RPBE//r2SCAN+rVV10 predicts that the ligand transfer F* + HI → I* + HF, which hands I to a top Sc atom (originally bonded to 5 F) on fivefold-coordinated site on ScF3(100) (1.62 nm² cell) (remark: r2SCAN+rVV10 missed its lab check on barriers; a barrierless path may exist; a higher saddle may lie on the way; the saddle covers only a later part of the step; the saddle may be that of another motion) has an activation barrier (from the start of the path) of 0.69 eV and a transition-state energy (relative to the separated reactants) of 0.51 eV.
transition-state theory on rev-vdW-DF2//r2SCAN+rVV10 gives the reaction MeOH → OMe* + H* (dissociative adsorption) on unpassivated Ge(100) p(2×2) surface with buckled dimers (1.28 nm² cell) (remark: r2SCAN+rVV10 missed its lab check on barriers) a log10 of the rate of crossing the barrier in s⁻¹ (from the gas at 1 Torr, per free site, 100 °C) of 0.7, a log10 of the rate of crossing the barrier in s⁻¹ (from the gas at 1 Torr, per free site, 200 °C) of 0.7, a log10 of the rate of crossing the barrier in s⁻¹ (from the gas at 1 Torr, per free site, 300 °C) of 0.8, a log10 of the rate of crossing the barrier in s⁻¹ (from the gas at 1 Torr, per free site, 400 °C) of 0.8, a log10 of the rate constant of crossing the barrier in s⁻¹ (from the adsorbed state, 100 °C) of 4.1 and a log10 of the rate constant of crossing the barrier in s⁻¹ (from the adsorbed state, 200 °C) of 5.9.
r2SCAN with half a core hole gives an O atom (neighbours Ga at 1.80 Å (which has 4 O), Ga at 1.81 Å (4 O), Zn at 1.94 Å (4 O); 2.79 Å from the defect) at an O vacancy (charge +2; the missing O was bonded to 2 Ga and 1 Zn; nearest metals Zn at 2.2 Å, Ga at 2.7 Å, Ga at 3.3 Å, Ga at 3.5 Å and Zn at 3.5 Å) in a-Ga-Zn-O (cation ratio Ga:Zn = 2:1) (remark: such values missed their lab check; a learned potential made the glass) a shift of the onset of the O K-edge absorption (relative to the same atom without the defect) of -0.20 eV and a shift of the centroid of the O K-edge absorption (relative to the same atom without the defect) of 0.05 eV.
r2SCAN with half a core hole gives an O atom (of a hydroxyl; neighbours Zn at 2.06 Å (which has 4 O), Zn at 2.21 Å (4 O), Zn at 2.30 Å (5 O); H at 0.973 Å; 0.97 Å from the defect) at interstitial H (charge +1; as a hydroxyl; nearest metals Zn at 2.5 Å, Zn at 2.5 Å, Zn at 2.7 Å, Zn at 2.9 Å and Zn at 3.2 Å) in a-Ga-Zn-O (cation ratio Ga:Zn = 1:2) (remark: such values missed their lab check; a learned potential made the glass; includes a lasting rearrangement of the glass) a shift of the onset of the O K-edge absorption (relative to the same atom without the defect) of 1.88 eV and a shift of the centroid of the O K-edge absorption (relative to the same atom without the defect) of 1.01 eV.
r2SCAN+rVV10 predicts that a gain peak (mostly the O-H stretch of hydrogen-bonded OH bonded to Hf and Si; the higher in wavenumber of 2 such) in the infrared difference spectrum (after less before, reacting groups only, field normal to the surface, 20 cm-1 line width) of the step O-H* + HfCl4 → O-HfCl3* + HCl on hydroxylated α-quartz SiO2(10-10) with 7.6 vicinal Si–OH per nm² (1.3 nm² cell) (remark: such values missed their lab check in r2SCAN+rVV10; the product may have lower forms) has a harmonic wavenumber of 3593 cm-1.
r2SCAN+rVV10//rev-vdW-DF2 predicts that O split-off from the MoO2(acac)2 adsorbate, leaving MoO(acac)2* and O*, on Mo(110) precoated with 14.3 Al per square nanometre (1.75 nm² cell, acac: acetylacetonate) (remark: the same calculation in rev-vdW-DF2 missed its lab check on clean surfaces' barriers; no saddle, as the path falls straight to the products; the top lies below the separated reactants or products) has an energy of the proposed path's top above the adsorbed reactant of -0.04 eV and an energy of the proposed path's top relative to the gas-phase reactant of -6.04 eV.
scalar-relativistic Hartree-Fock predicts that an isolated neutral Lu–Re atom pair (lowest electronic state found, relative to the separate atoms) (remark: not checked against measurements; lacks spin-orbit coupling, which matters here) has an interaction energy (1.1 Å apart) of 159.8 eV, an interaction energy (1.2 Å apart) of 99.34 eV, an interaction energy (1.3 Å apart) of 62.60 eV, an interaction energy (1.4 Å apart) of 39.92 eV, an interaction energy (1.5 Å apart) of 25.96 eV and an interaction energy (1.6 Å apart) of 16.95 eV.
r2SCAN-D4//ωB97X-D3(BJ) gives the gas-phase dissociative electron attachment e⁻ + In(NH2)(NHtBu)2 → In(NH2)(NHtBu)⁻ + NHtBu (remark: not checked against measurements) a thermochemical threshold energy at 0 K of 0.69 eV.
PBEsol ΔSCF on r2SCAN+rVV10 geometries predicts that an F atom (in F5W; bonded to W; F-W 1.87 Å) of the adsorbed product of the step O-H* + WF6 → O-WF5* + HF on hydroxylated hexagonal La2O3(0001) surface at a coverage of 10.0 OH nm⁻² (coverage 0.83 per nm²) (remark: not checked against measurements; one of several forms of this termination; the surface is metastable, as it has a lower form; the product may have lower forms; a little less sure, as it converged slowly) has a core-level F 1s binding-energy shift (relative to F bonded to W in gaseous WF6) of -4.94 eV.
DD-PBE0 on HSE06 geometries gives the H-Ti pair (H_i–Ti_Hf) in ordered Hf0.5Zr0.5O2 (Pc) (polar orthorhombic phase, Hf and Zr in alternate (001) planes, charge -3, spin 1, about C1 symmetry, nucleus: Zr with 7 O at 2.07 to 2.34 Å, 3.4 Å from the atom with the most spin) a net spin on the atom (in its Voronoi cell) of 0.018 electrons.
DFT-PBEsol gives antipolar orthorhombic (Pbca) Hf0.5Zr0.5O2 doped with 6.25 cat.% Mg, charge-compensated by oxygen vacancies on 3.12% of the O sites (clamped to the polar phase's (111) plane at -2% biaxial strain, in its own lowest orientation, one quasi-random Hf15Zr15Mg2O62 cell) (remark: not checked against measurements) an energy relative to the polar Pca21 film of -14.2 meV per formula unit.
PBE0-D3(BJ) on r2SCAN+rVV10 geometries gives one H2 molecule in ZrSiO4 with an amorphous structure (at one cell's lowest site, centred 2.55 Å from the nearest atom of the undisturbed glass, closest contact H to O 2.43 Å) (remark: not checked against measurements; a learned potential made the glass) a solution energy (from the free gas, negative if bound) of -0.11 eV.